First-principles data

* rhombohedral Ga2Zn2Mg2La [R-3m]: r²SCAN Vzz(Ga) 1.45 ×10²¹ V/m², EFG asymmetry parameter η at the Ga site 0.00, unsigned quadrupole coupling constant (QCC) of Ga 5.98 MHz, position of the highest-frequency peak in the gallium NQR spectrum 2.99 MHz
* monoclinic PaIn2LiTe4 [P2/m]: r2SCAN+rVV10 average volume per atom 31.8 Å3/atom
* monoclinic Ga3IrLa3 [C2/m]: r²SCAN average volume per atom 25.2 Å3/atom
* monoclinic C11H11ClO3 [P2_1]: r2SCAN+rVV10 calculated band gap Eg 2.43 eV
* WCrB2 [Amm2]: r²SCAN Vzz(W) 10.8 ×10²¹ V/m², EFG asymmetry parameter η at the W site 0.57, Vzz(Cr) 0.97 ×10²¹ V/m², EFG asymmetry parameter η at the Cr site 0.96, unsigned quadrupole coupling constant (QCC) of Cr 3.53 MHz, position of the highest-frequency peak in the chromium NQR spectrum 2.01 MHz
* Na3Pt9B5 [Cmcm]: r²SCAN colour parameter L* 76, a* coordinate in CIELAB color space 1, b* coordinate in CIELAB colour space 5, chroma C* 5
* tetragonal SnPt4Sr2Ge3 [P-4m2]: r²SCAN Re εr at 633 nm wavelength -9.4, imaginary part of the relative permittivity at 633 nm 14
* AgSnSb2Te4 [P2/m]: r2SCAN+rVV10 Re εr at 633 nm wavelength -19, imaginary part of the relative permittivity at 633 nm 40
* orthorhombic Pd4RhFe3 [Pmma]: r²SCAN Vzz(Rh) -3.67 ×10²¹ V/m², EFG asymmetry parameter η at the Rh site 0.48
* monoclinic TcK2I6 [P2_1/c]: r2SCAN+rVV10 nearest-neighbour Tc–I distance 2.74 Å, nearest-neighbour K–I distance 3.49 Å
* cubic Zn16Cu7Hf6 [Fm-3m]: r²SCAN 5d-projected electron count per Hf site in the occupied bands 3.6, band center ε_5d − EF of occupied Hf states -1.97 eV, 3d-projected electron count per Cu site in the occupied bands 9.8, band center ε_3d − EF of occupied Cu states -3.43 eV, 3d-projected electron count per Zn site in the occupied bands 9.9, band center ε_3d − EF of occupied Zn states -7.54 eV
* cubic Fe20Ti3B6 [Fm-3m]: r²SCAN Fermi-level density of states 0.66 per eV per atom
* tetragonal Y2SbO2 [I4/mmm]: r²SCAN ΔEf -2.97 eV per atom
* tetragonal AlGa6Mg [P4/mmm]: r²SCAN ΔEf 0.05 eV per atom
* LaY2AcSe4 [P2/m]: r2SCAN+rVV10 interband part of Im ε(ω) at a photon energy of 0.5 eV 38, interband part of Im ε(ω) at a photon energy of 0.75 eV 10, interband part of Im ε(ω) at a photon energy of 1 eV 3.9, interband part of Im ε(ω) at a photon energy of 1.25 eV 2.7, interband part of Im ε(ω) at a photon energy of 1.5 eV 2.3, interband part of Im ε(ω) at a photon energy of 2 eV 2.4
* monoclinic C12H8O2N4 [C2/m]: r2SCAN+rVV10 energy separation between the two highest valence bands 0.35 eV